1. polar o-phase (Pca21) HfO2 containing uncompensated O vacancies at a site concentration of 3.12%, (111) film at 0% biaxial strain, Hf32O62 cell, uniform polarization reversal through the tetragonal structure: r2SCAN meta-GGA (remark: the same calculation in r2SCAN+rVV10 missed its lab check; real films switch at far lower fields) Ec (intrinsic, max. path slope, forward) 19.0 MV/cm, intrinsic coercive field from the maximum slope of the switching path, backward 20.5 MV/cm
2. polar orthorhombic (Pca21) HfO2 with Sr on 3.12% of the cation sites and Mo on 3.12% of the cation sites, stress-free, one quasi-random Hf30SrMoO64 cell, uniform polarization reversal with oxygen crossing the cation planes, through Pbcm: DFT-LDA (remark: the same calculation in r2SCAN+rVV10 missed its lab check; real films switch at far lower fields) Ec (intrinsic, max. path slope, forward) 18.7 MV/cm, intrinsic coercive field from the maximum slope of the switching path, backward 20.7 MV/cm
3. Pca2₁ ZrO2 with La on 6.25% and Nb on 6.25% of the cation sites, (001) film at -2% biaxial strain, one quasi-random Zr28La2Nb2O64 cell, uniform polarization reversal with oxygen crossing the cation planes, through Pbcm: r2SCAN+rVV10 (remark: this method missed its lab check; real films switch at far lower fields) Ec (intrinsic, max. path slope, forward) 12.7 MV/cm, intrinsic coercive field from the maximum slope of the switching path, backward 11.6 MV/cm
4. polar o-phase (Pca21) ZrO2 containing uncompensated O vacancies at a site concentration of 1.56%, (111) film at +2% biaxial strain, Zr32O63 cell, uniform polarization reversal with the polar and spacer layers swapping roles: DFT-LDA (remark: the same calculation in r2SCAN+rVV10 missed its lab check; real films switch at far lower fields) Ec (intrinsic, max. path slope, forward) 8.3 MV/cm, intrinsic coercive field from the maximum slope of the switching path, backward 6.9 MV/cm
5. polar Pca2₁ phase of ZrO2 with 6.25 cat.% In and compensating vacancies on 1.56% of O sites, (001) film at -2% biaxial strain, one quasi-random Zr30In2O63 cell, uniform polarization reversal through the tetragonal structure: r2SCAN meta-GGA (remark: the same calculation in r2SCAN+rVV10 missed its lab check; real films switch at far lower fields) Ec (intrinsic, max. path slope, forward) 8.3 MV/cm, intrinsic coercive field from the maximum slope of the switching path, backward 9.2 MV/cm
6. Pca2₁ ZrO2 with Ge on 3.12% and Sn on 3.12% of the cation sites, stress-free, one quasi-random Zr30GeSnO64 cell, uniform polarization reversal with oxygen crossing the cation planes, through Pbcm: r2SCAN+rVV10 (remark: this method missed its lab check; real films switch at far lower fields) Ec (intrinsic, max. path slope, forward) 14.7 MV/cm, intrinsic coercive field from the maximum slope of the switching path, backward 14.6 MV/cm
7. wurtzite Al0.75Sc0.25N with hafnium substituted on 6.25% of cation sites and a compensating cation-vacancy concentration of 2.08% of cation sites, (0001) film at -2% biaxial strain, one quasi-random Al32Sc12Hf3N48 cell, uniform polarization reversal through the layered hexagonal structure: DFT (PBEsol) (remark: the same calculation in r2SCAN+rVV10 missed its lab check; real films switch at far lower fields) Ec (intrinsic, max. path slope, forward) 24.6 MV/cm, intrinsic coercive field from the maximum slope of the switching path, backward 24.4 MV/cm
8. wurtzite GaN with In on 16.7% of the cation sites, (0001) film at -1% biaxial strain, one quasi-random Ga40In8N48 cell, uniform polarization reversal through the layered hexagonal structure: r2SCAN+rVV10 (remark: this method missed its lab check; real films switch at far lower fields) Ec (intrinsic, max. path slope, forward) 47.7 MV/cm, intrinsic coercive field from the maximum slope of the switching path, backward 47.7 MV/cm
9. lithium- and phosphorus-codoped wurtzite GaN, with 8.33% and 8.33% of cation sites occupied, respectively, stress-free, one quasi-random Ga40Li4P4N48 cell, uniform polarization reversal through the layered hexagonal structure: DFT (PBEsol) (remark: the same calculation in r2SCAN+rVV10 missed its lab check; real films switch at far lower fields) Ec (intrinsic, max. path slope, forward) 33.8 MV/cm, intrinsic coercive field from the maximum slope of the switching path, backward 34.8 MV/cm
10. Zn-doped wurtzite BeO with Zn on 8.33% of cation sites, stress-free, one quasi-random Be44Zn4O48 cell, uniform polarization reversal through the layered hexagonal structure: DFT (PBEsol) (remark: the same calculation in r2SCAN+rVV10 missed its lab check; real films switch at far lower fields) Ec (intrinsic, max. path slope, forward) 45.9 MV/cm, intrinsic coercive field from the maximum slope of the switching path, backward 45.5 MV/cm
11. Sn-substituted Pca2₁ Hf0.5Zr0.5O2, 6.25% of cation sites, (001) film at 0% biaxial strain, one quasi-random Hf15Zr15Sn2O64 cell, uniform polarization reversal with oxygen crossing the cation planes, through Pbcm: r2SCAN meta-GGA (remark: the same calculation in r2SCAN+rVV10 missed its lab check; real films switch at far lower fields) Ec (intrinsic, max. path slope, forward) 16.1 MV/cm, intrinsic coercive field from the maximum slope of the switching path, backward 16.1 MV/cm
12. Pca2₁ ZrO2 with Mg on 3.12% and Ta on 6.25% of the cation sites, stress-free, one quasi-random Zr29Ta2MgO64 cell, uniform polarization reversal with oxygen crossing the cation planes, through Pbcm: r2SCAN meta-GGA (remark: the same calculation in r2SCAN+rVV10 missed its lab check; real films switch at far lower fields) Ec (intrinsic, max. path slope, forward) 14.4 MV/cm, intrinsic coercive field from the maximum slope of the switching path, backward 14.6 MV/cm
13. polar o-phase (Pca21) ZrO2 containing uncompensated O vacancies at a site concentration of 3.12%, (111) film at +2% biaxial strain, Zr32O62 cell, uniform polarization reversal with the polar and spacer layers swapping roles: DFT-LDA (remark: the same calculation in r2SCAN+rVV10 missed its lab check; real films switch at far lower fields) Ec (intrinsic, max. path slope, forward) 9.1 MV/cm, intrinsic coercive field from the maximum slope of the switching path, backward 5.5 MV/cm
14. polar orthorhombic (Pca21) Hf0.75Zr0.25O2 with Ge on 6.25% of the cation sites, stress-free, one quasi-random Hf23Zr7Ge2O64 cell, uniform polarization reversal with the polar and spacer layers swapping roles: r2SCAN meta-GGA (remark: the same calculation in r2SCAN+rVV10 missed its lab check; another path to the same state is lower; real films switch at far lower fields) Ec (intrinsic, max. path slope, forward) 10.0 MV/cm, intrinsic coercive field from the maximum slope of the switching path, backward 9.5 MV/cm
15. polar Pca2₁ phase of ZrO2 with 3.12 cat.% Zn and compensating vacancies on 1.56% of O sites, (001) film at 0% biaxial strain, one quasi-random Zr31ZnO63 cell, uniform polarization reversal through the tetragonal structure: r2SCAN+rVV10 (remark: this method missed its lab check; real films switch at far lower fields) Ec (intrinsic, max. path slope, forward) 8.3 MV/cm, intrinsic coercive field from the maximum slope of the switching path, backward 6.7 MV/cm
16. polar orthorhombic (Pca21) HfO2 with S on 1.56% of the anion sites, stress-free, Hf32O63S cell, uniform polarization reversal through the tetragonal structure: DFT (PBEsol) (remark: the same calculation in r2SCAN+rVV10 missed its lab check; the tetragonal structure is no minimum here, so the path may pass by others; real films switch at far lower fields) Ec (intrinsic, max. path slope, forward) 16.7 MV/cm, intrinsic coercive field from the maximum slope of the switching path, backward 16.1 MV/cm
17. polar orthorhombic HfO2 doped with 3.12% Ca (cation-site basis) with both compensating (1.56%) and uncompensated (3.12%) vacancies on the O sites, stress-free, one quasi-random Hf31CaO61 cell, uniform polarization reversal with the polar and spacer layers swapping roles: DFT-LDA (remark: the same calculation in r2SCAN+rVV10 missed its lab check; real films switch at far lower fields) Ec (intrinsic, max. path slope, forward) 14.9 MV/cm, intrinsic coercive field from the maximum slope of the switching path, backward 8.9 MV/cm
18. polar Pca2₁ phase of ZrO2 with 6.25 cat.% La and compensating vacancies on 1.56% of O sites, (001) film at -3% biaxial strain, one quasi-random Zr30La2O63 cell, uniform polarization reversal with the polar and spacer layers swapping roles: r2SCAN+rVV10 (remark: this method missed its lab check; real films switch at far lower fields) Ec (intrinsic, max. path slope, forward) 9.2 MV/cm, intrinsic coercive field from the maximum slope of the switching path, backward 3.1 MV/cm
19. polar Pca2₁ phase of HfO2 with 6.25 cat.% Mg and compensating vacancies on 3.12% of O sites, (111) film at 0% biaxial strain, one quasi-random Hf30Mg2O62 cell, uniform polarization reversal through the tetragonal structure: DFT (PBEsol) (remark: the same calculation in r2SCAN+rVV10 missed its lab check; the tetragonal structure is distorted; real films switch at far lower fields) Ec (intrinsic, max. path slope, forward) 14.3 MV/cm, intrinsic coercive field from the maximum slope of the switching path, backward 12.0 MV/cm
20. wurtzite AlN with Ca on 8.33% of the cation sites and Ti on 8.33% of the cation sites, (0001) film at +1% biaxial strain, one quasi-random Al40Ca4Ti4N48 cell, uniform polarization reversal through the layered hexagonal structure: DFT (PBEsol) (remark: the same calculation in r2SCAN+rVV10 missed its lab check; real films switch at far lower fields) Ec (intrinsic, max. path slope, forward) 24.8 MV/cm, intrinsic coercive field from the maximum slope of the switching path, backward 23.5 MV/cm
21. zinc- and zirconium-codoped wurtzite GaN, with 8.33% and 8.33% of cation sites occupied, respectively, (0001) film at +2% biaxial strain, one quasi-random Ga40Zn4Zr4N48 cell, uniform polarization reversal through the layered hexagonal structure: r2SCAN meta-GGA (remark: the same calculation in r2SCAN+rVV10 missed its lab check; real films switch at far lower fields) Ec (intrinsic, max. path slope, forward) 30.0 MV/cm, intrinsic coercive field from the maximum slope of the switching path, backward 30.1 MV/cm
22. beryllium- and tin-codoped wurtzite GaN, with 4.17% and 4.17% of cation sites occupied, respectively, stress-free, one quasi-random Ga44Be2Sn2N48 cell, uniform polarization reversal through the layered hexagonal structure: DFT (PBEsol) (remark: the same calculation in r2SCAN+rVV10 missed its lab check; real films switch at far lower fields) Ec (intrinsic, max. path slope, forward) 35.2 MV/cm, intrinsic coercive field from the maximum slope of the switching path, backward 35.3 MV/cm
23. polar Pca2₁ phase of HfO2 with 6.25 cat.% Sc and compensating vacancies on 1.56% of O sites, (111) film at +1% biaxial strain, one quasi-random Hf30Sc2O63 cell, uniform polarization reversal with oxygen crossing the cation planes, through Pbcm: DFT-LDA (remark: the same calculation in r2SCAN+rVV10 missed its lab check; real films switch at far lower fields) Ec (intrinsic, max. path slope, forward) 20.5 MV/cm, intrinsic coercive field from the maximum slope of the switching path, backward 20.1 MV/cm
24. Pca2₁ ZrO2 with Y on 12.5% and W on 6.25% of the cation sites, stress-free, one quasi-random Zr26Y4W2O64 cell, uniform polarization reversal through the tetragonal structure: DFT-LDA (remark: the same calculation in r2SCAN+rVV10 missed its lab check; the tetragonal structure is distorted; real films switch at far lower fields) Ec (intrinsic, max. path slope, forward) 11.9 MV/cm, intrinsic coercive field from the maximum slope of the switching path, backward 12.0 MV/cm